Computed values

r2SCAN+rVV10 predicts that MeOH adsorbed on bare amorphous InGaZnO4 (associative (non-dissociative) adsorption at 0.86 nm⁻²) (remark: one small patch, and a learned potential made the glass) has a min. d(O–Zn), adsorbate O to surface Zn of 2.02 Å, a shortest O-H···O hydrogen bond length, from the adsorbate's H to the acceptor of 1.62 Å, a largest adsorption-induced change in O-H bond length of 0.056 Å, a largest adsorption-induced change in C-O bond length of 0.022 Å and a largest adsorption-induced change in C-H bond length of -0.007 Å.